RbMgRuBr6 in P312 was studied in r²SCAN+rVV10, where its m_n* parallel to the (001) plane equals 3.0 m0 and its electron effective mass along c equals 42 m0.

Within r²SCAN+rVV10, C28H16Cu2FeN12 in P-1 is found to have a m_e* at 11° from the ab-plane normal of 4.4 m0 and an electron m* at 11° relative to the a axis of 26 m0.

Within DFT-r2SCAN, lutetium scandate in P6_3cm is found to have a m_n* parallel to the (001) plane of 0.66 m0.

K2AgCl2F2 in Cmce was studied in DFT-r2SCAN, where its electron mass parallel to the b-axis equals 1.2 m0 and its electron effective mass along c equals 1.2 m0.

Within DFT-r2SCAN, RbHgF4 in C2/c is found to have an electron mass parallel to the b-axis of 20 m0.

12R-Cs2NaCrF6 was studied in r²SCAN+U, where its m_n* parallel to the (001) plane equals 9.7 m0.

Ba2La4Ti5O18 in R3m was studied in DFT-r2SCAN, where its m_n* parallel to the (001) plane equals 1.5 m0.

Within DFT-r2SCAN, Cs3NaRe6(CN)6S8 in Pmna is found to have an electron mass parallel to the b-axis of 8.3 m0, an electron effective mass along c of 13 m0 and a conduction-band effective mass along a of 21 m0.

Within DFT-r2SCAN, Ba10N5ClF4 in R-3m is found to have a m_n* parallel to the (001) plane of 0.61 m0 and an electron effective mass along c of 2.1 m0.

Within DFT-r2SCAN, Na2Cd3O4 in C2/m is found to have an electron mass parallel to the b-axis of 0.24 m0, an electron m* at 18° relative to the a axis of 0.25 m0 and a m_e* at 18° from the ab-plane normal of 0.31 m0.

CuNO3 in R-3c was studied in DFT-r2SCAN, where its m_n* parallel to the (001) plane equals 1.6 m0 and its electron effective mass along c equals 4.5 m0.

Within r²SCAN+rVV10, Sr3SiAs4 in Pnma is found to have an electron mass parallel to the b-axis of 1.1 m0, a conduction-band effective mass along a of 1.2 m0 and an electron effective mass along c of 2.6 m0.

Within r²SCAN+rVV10, C8H12Cl2N2O2 in P-1 is found to have an electron m* at 6° relative to the a axis of 2.7 m0, a m_e* at 8° from the ab-plane normal of 12 m0 and an effective mass of electrons at an angle of 8° to the crystallographic b axis of 19 m0.

scheelite-type samarium(III) arsenate was studied in DFT-r2SCAN, where its m_n* parallel to the (001) plane equals 0.51 m0 and its electron effective mass along c equals 0.58 m0.

TlInGa2F8 in P-3m1 was studied in DFT-r2SCAN, where its m_n* parallel to the (001) plane equals 0.77 m0 and its electron effective mass along c equals 0.86 m0.

Within r²SCAN+U, CaCoF6 in R-3 is found to have a m_n* parallel to the (001) plane of 11 m0 and an electron effective mass along c of 12 m0.